dissociation of adsorbed B2 into 2 adsorbed B atoms on Ir(211) was studied in RPBE//rev-vdW-DF2 (remark: the saddle has no imaginary mode on a rigid slab; the barrier may be too low, as DFT didn't follow the whole path), where its barrier height from the adsorbed reactant to the transition state equals 0.23 eV.

The reaction Mo(PhEt)2 → Mo(PhEt)* + PhEt (Mo(PhEt)2 = bis(ethylbenzene)molybdenum) on methylated amorphous SiO$_{2}$ as a model for SiOCH, with 2.8 Si–CH$_{3}$ nm⁻² and 1.4 OH nm⁻² (surface cell area 1.45 nm²) was studied in rev-vdW-DF2//r2SCAN+rVV10 (remark: r2SCAN+rVV10 missed its lab check on barriers; a higher saddle may lie on the way; a lower path may exist; an approximate top, which may be no true saddle; one patch of a glass that a learned potential made; the saddle covers only part of the step; the saddle may be that of another motion; the slab may have a lower form), where its energy barrier with respect to the adsorbed state equals 2.46 eV and its E$_{TS}$ relative to the separated reactants equals 1.66 eV.

Within RPBE on rescaled r2SCAN geometries, a freestanding 1.12 nm (112) film of tantalum arsenide (TaAs) [I4$_{1}$md] (10 atomic planes, top and bottom surfaces differ, upper one terminated by Ta) (remark: not checked against measurements) is found to have a formation energy per atom relative to the parent bulk crystal at 0 K of 0.325 eV per atom and an excess energy per unit nominal surface area at 0 K of 1.65 J/m^2.

carbon at the Σ5 [001](210) symmetrical tilt grain boundary in fcc copper (interstitial solute, areal density 1.17 nm⁻²) was studied in PBEsol + Landauer transport (remark: the same calculation in r2SCAN missed its lab check on pure metals' clean boundaries), where its solute-induced increase in specific grain boundary resistance equals 0.079 fΩ m², its specific resistance equals 0.219 fΩ m², its average electron reflection coefficient equals 20.3 % and its area-normalised Landauer conductance, G/A equals 0.9247 ×10¹⁵ S/m².

the reaction Ru(C2H5)Cp(CO)2* → Ru(C2H5)(CO)2* + (Cp)* on Ru(10-15) was studied in r2SCAN+rVV10//rev-vdW-DF2 (remark: the same calculation in rev-vdW-DF2 missed its lab check; an earlier saddle may be higher; only an estimate, as no saddle converged), where its barrier height from the adsorbed reactant to the transition state equals 0.71 eV and its TS energy vs. gas-phase reactant equals -3.31 eV.

Within PBE0-D3(BJ), gaseous Si(CH3)3(OC(CF3)(CHC(CF3)(O))) is found to have a permanent electric dipole moment of 2.51 D, an E$_{HOMO}$ of -8.15 eV, a calculated ε$_{LUMO}$ − ε$_{HOMO}$ of 5.50 eV, a zero-point energy (ZPE) of 468.5 kJ/mol and a S°(298 K) of 601 J/(mol K).

the reaction SiCl3N(C(CH3)(NCH(CH3)2))(CH(CH3)2)* → SiCl2N(C(CH3)(NCH(CH3)2))(CH(CH3)2)* + Cl* on Si-terminated CoSi2(111) was studied in rev-vdW-DF2 (remark: not checked against measurements; a lower, chelated state may have been missed), where its Δ$_{r}$E for separately adsorbed species equals -1.59 eV.

Within r2SCAN+rVV10 with HSE06 band edges, interstitial Ru in monoclinic As2Se3 [P21/c] (remark: a lower state may be missing; a charge may not be stable) is found to have a ZPL of the conduction-band-to-defect transition (initial charge state +1) of 1.01 eV and a reorganization energy for electron capture by the q = +1 defect of 0.62 eV.

Within ωB97X-D3(BJ), gaseous Mg(vinyl)Cl⁺ (doublet, cation of: chloro(vinyl)magnesium) is found to have a Hirshfeld partial charge on magnesium of 0.86 e, a net Hirshfeld charge of the vinyl fragment of 0.42 e, a Hirshfeld partial charge on chlorine of -0.28 e, a Mg Hirshfeld spin population of 0.08, a vinyl ligand spin population (Hirshfeld analysis) of 0.92 and a Cl Hirshfeld spin population of 0.01.

Within LAK on r2SCAN geometries, an O atom (bonded to 1 In and 2 Zn; to 2 In and 2 Zn without the defect; 1.92 Å from the defect) at an O vacancy holding one H (charge +1; as H on metal; the missing O was bonded to 1 In, 1 Ga and 1 Zn; nearest metals In at 2.1 Å, Zn at 2.4 Å, Ga at 3.3 Å, In at 3.5 Å and Zn at 3.7 Å) in reduced-density amorphous InGaZnO$_{4}$ (ρ = 5.24 g cm⁻³) (remark: such values missed their lab check; a learned potential made the glass; includes a lasting rearrangement of the glass; the sign means little, as η is near 1) is found to have a ¹⁷O quadrupole coupling constant (C_Q) of 5.20 MHz.

The reaction Ru(tmm)(CO)3 → Ru(tmm)(CO)2* + CO (Ru(tmm)(CO)3 = tricarbonyl(trimethylenemethane)ruthenium) at a full inhibitor layer of (dimethylamino)trimethylsilane (bound by SiMe3(NMe2) + H* → SiC3H9* + C2H7N; 2.5 per nm²) on OH-terminated amorphous HfO$_{2}$ (6.7 OH nm⁻²) (surface cell area 1.19 nm², p = 10 Pa) was studied in transition-state theory on ωB97M-V//r2SCAN+rVV10 (remark: not checked against measurements; a higher saddle may lie on the way; an unconfirmed saddle; one patch of a glass that a learned potential made; the separated products may be too high; with estimated vibrations), where its log10 of the net turnover frequency in s⁻¹ at 150 °C, neglecting competing reactions equals -26.7, its log10 of the net turnover frequency in s⁻¹ at 250 °C, neglecting competing reactions equals -21.7 and its log10 of the net turnover frequency in s⁻¹ at 350 °C, neglecting competing reactions equals -18.3.

ZrCd [P4/nmm] (r2SCAN-optimized geometry) was studied in DFT-HSE06, where its ρλ along the a axis at constant λ equals 11.2 ×10⁻¹⁶ Ω m², its (ρ₀λ)_c, constant mean free path equals 23.5 ×10⁻¹⁶ Ω m² and its resistivity-mean free path product ρλ in the constant-λ approximation (from the orientationally averaged conductivity) equals 13.6 ×10⁻¹⁶ Ω m².

Within B2GP-PLYP-D3(BJ)//ωB97X-D3(BJ), gaseous RuEt⁺ (triplet, rearranged, cation of: ethylruthenium) (remark: the singlet is spin-contaminated, so the true gap is probably about twice this) is found to have a relative electronic energy of the singlet (triplet = 0) of 0.36 eV.

Within PBE0-D3(BJ)/SMD//B3LYP-D4, the aqueous cleavage of the Si-O bond of Si(OSiH3)2(CH3)-OSiH3 (a cluster model of a low-k organosilicate) by water (3 further explicit waters, in pure water, associative path) (remark: this method missed its lab check) is found to have a complexation free energy at 25 °C (reactant complex minus separated reactants) of 24.5 kJ/mol, a relative Gibbs free energy of TS1 (Si-O bond forming and 2 H transfers, 25 °C, separated reactants set to zero) of 110.1 kJ/mol, a G$_{rel}$ of the 1st intermediate (adduct, T = 25 °C, referenced to separated reactants) of 103.0 kJ/mol, a G(INT2, adduct) − G(separated reactants) at 25 °C of 100.7 kJ/mol, a relative Gibbs energy of transition state 3 (Si-O cleavage and 3 H transfers, separated reactants = 0, 25 °C) of 106.2 kJ/mol and a free energy of the product complex with respect to the isolated reactants at 25 °C of 25.3 kJ/mol.

A Zn atom (with a share of the trapped electrons; neighbours O at 2.04, 2.07 and 2.11 Å; nearest metal Zn at 2.67 Å; 1.57 Å from the defect) at an O vacancy holding one H (charge -1; as H on metal; the missing O was bonded to 1 Ga and 2 Zn; nearest metals Zn at 1.6 Å, Zn at 1.7 Å, Zn at 2.1 Å, Zn at 2.2 Å and Zn at 3.3 Å) in non-crystalline In–Ga–Zn oxide with [In]:[Ga]:[Zn] = 1:1:4 was studied in LAK on r2SCAN geometries (remark: such values missed their lab check; a learned potential made the glass; it may ionize in a larger cell; metals trap two of the electrons, and in HSE06 such forms are almost never as stable as charge +1; includes a lasting rearrangement of the glass), where its nuclear quadrupole coupling constant C_Q of ⁶⁷Zn equals -12.7 MHz and its EFG asymmetry parameter η equals 0.75.

Within ωB97M-V/C-PCM//B3LYP-D4, SiGe oxide etching by acid hydrolysis with H$_{3}$O⁺(aq) (cluster Ge(OH)$_{3}$-OSiH$_{3}$, Ge-O bond broken) (associative pathway, 3 additional explicit waters, etchant concentration 1 mol/L) (remark: this method missed its lab check; in ωB97M-V/SMD it lies below a neighboring minimum, so is no barrier from that side; probably too high, as the hydronium must stay beside the bond) is found to have a ΔG of TS2 vs. separated reactants (H transfer, 25 °C) of 49.6 kJ/mol.